First-principles data

LAK on r²SCAN geometries run on amorphous InGaZnO4 (cooled at 3 K/ps), O atom (bonded to 1 In and 3 Ga; 3.68 Å from the defect) at an O vacancy holding two H (charge +2; as one H on metal and a hydroxyl; the missing O was bonded to 3 In and 1 Zn; nearest metals In at 2.1 Å, In at 2.1 Å, In at 2.6 Å, Zn at 2.7 Å and Ga at 3.2 Å) (remark: such values missed their lab check; a learned potential made the glass) finished: ¹⁷O quadrupole coupling constant (C_Q) = -2.53 MHz